Calculated properties

When P on the O site in low quartz (SiO2) is calculated with DD-RSH-CAM (remark: this method missed its lab check on levels), the zero phonon line (hole capture at charge -1) is 7.05 eV, the relaxation energy (hole capture at charge -1) is 1.05 eV, the mean phonon energy (hole capture at charge -1) is 94 meV, the lower bound on the Huang Rhys factor (hole capture at charge -1) is 11.1, the classical barrier to nonradiative capture (hole capture at charge -1) is 8.62 eV and the emission peak if radiative (hole capture at charge -1) is 6.00 eV. We ran r2SCAN with semicore states on an In atom (bonded to 5 O at 2.10 to 2.20 Å) in amorphous InGaZnO4 generated with a cooling rate of 270 K/ps (melt-quench model no. 1, without defects) (remark: such values missed their lab check, which had only other elements; a learned potential made the glass) and found that its quadrupole coupling C_Q of ¹¹⁵In is 255 MHz. When an intermediate of the gas-phase reaction Ru(C2H5)Cp(CO)2 + B(OH)(OSiH3)2 → Ru(OB(OSiH3)2)Cp(CO)2 + C2H6 (singlet, whose only reacting bonds are the old Ru-C and the new H-C; second reactant: a molecular model of boron's hydroxyl; surface modeled: silica) is calculated with ωB97X-D3(BJ), the H-C distance (bond that the reaction forms) is 1.15 Å and the H-C Mayer bond order (bond that the reaction forms) is 0.70. When P42/nmc tetragonal Hf0.5Zr0.5O2, Ga on 6.25% of cation sites, compensating O vacancies on 1.56% of O sites (polar-phase (111) in-plane lattice, ε∥ = +3%, this phase in its lowest-energy epitaxial orientation, single quasirandom Hf15Zr15Ga2O63 supercell) is calculated with r2SCAN+rVV10 (remark: the tetragonal cell is distorted, and is tetragonal only on average), the density is 7.918 g/cm³ and the effective polar phonon frequency is 210 cm-1. We ran rev-vdW-DF2//r2SCAN+rVV10 on the reaction MoCl5 → MoCl5* (between the inhibitors) at a full inhibitor layer of pivalic acid (bound by tBuCOOH → C5H9O* + O* + ½ H2; 2.6 per nm²) on bare Mo(110) surface (cell footprint 1.54 nm²) (remark: not checked against measurements; other bonds change too) and found that its reaction energy (from the separated reactants to the adsorbed products) is -1.34 eV. We ran HSE06 on r2SCAN+rVV10 geometries on a free-standing (101)-oriented anatase TiO2 film (I41/amd, 4 cation layers thick) (2×1 surface supercell (39 Å²), each surface carrying 2 substitutional NH on O sites) (remark: not checked against measurements; these methods wrongly put other TiO2 phases below rutile) and found that its energy relative to the bulk rutile (P42/mnm) phase and free NH3 and H2O at 0 K is 303.9 meV per cation and its energy of the crystal that it was cut from relative to the bulk rutile (P42/mnm) phase is -91.7 meV per cation. We ran r2SCAN + spin-orbit coupling + a Boltzmann size-effect model on B2 ScPd (single-crystalline, specularity parameter p = 0, average over crystal orientations) (remark: not checked against measurements; its bulk resistivity comes from a calculation that missed its lab check) and found that its thin-film resistivity at 295 K (5 nm thick) is 18.7 μΩ cm, its thin-film resistivity at 295 K (10 nm thick) is 14.5 μΩ cm, its thin-film resistivity at 295 K (20 nm thick) is 12.4 μΩ cm and its thin-film resistivity at 295 K (50 nm thick) is 11.2 μΩ cm. We ran HSE06 on r2SCAN geometries on an In atom (bonded to 6 O; 3.90 Å from the defect) at an O vacancy (charge +2; the missing O was bonded to 4 In and 1 Zn; nearest metals Zn at 2.2 Å, In at 2.5 Å, In at 2.6 Å, In at 2.7 Å and In at 2.8 Å) in In-Zn-O in the amorphous phase (In:Zn at. ratio 5:1) (remark: such values missed their lab check, which had only other elements; a learned potential made the glass) and found that its quadrupole coupling C_Q of ¹¹⁵In is 206 MHz. When Al(Me-amd)Cl2 adsorbed on Al-terminated RuAl(100) (Me-amd: N,N'-dimethylacetamidinate) is calculated with r2SCAN+rVV10//rev-vdW-DF2 (remark: the same calculation in rev-vdW-DF2 missed its lab check on binding energies), the harmonic free energy of adsorption at 10 Pa (200 °C) is -0.84 eV, the harmonic free energy of adsorption at 10 Pa (300 °C) is -0.51 eV and the harmonic free energy of adsorption at 10 Pa (400 °C) is -0.18 eV. We ran rev-vdW-DF2 on B at a subsurface interstitial site of Si-terminated C54-TiSi2(111) (axes a < b < c, 1.5 B atoms/nm², most stable site up to 2.15 Å deep) (remark: the clean surface is partly reconstructed) and found that its height of B above the clean surface's top atoms is -2.16 Å, its distance from B to the nearest Si is 1.99 Å and its Bader charge of B is -1.78 e. We ran r2SCAN+rVV10 on a surface Si atom (bonded to 3 Si, and to Cl of the adsorbate; level with the adsorbate-free surface's top heavy atom) beside the adsorbed product of the step Si-H* + MoCl5 → Si-Cl* + MoHCl4 on dimerized Si(100) (2×1) with a monolayer of H, one on each dimer atom (0.85 nm⁻² coverage) (remark: the product may have lower forms) and found that its shortest bond length Si-Si is 2.35 Å, its longest bond length Si-Si is 2.41 Å and its bond length Si-Cl (to the adsorbate) is 2.08 Å. We ran LAK on r2SCAN geometries on an O atom (bonded to 4 In; 3.84 Å from the defect) at interstitial H (charge +1; as a hydroxyl; nearest metals Ga at 2.4 Å, Zn at 2.6 Å, Zn at 2.8 Å, Ga at 2.8 Å and In at 3.0 Å) in amorphous In-Ga-Zn-O (In:Ga:Zn = 1:1:2) (remark: such values missed their lab check; a learned potential made the glass) and found that its quadrupole coupling C_Q of ¹⁷O is 4.13 MHz.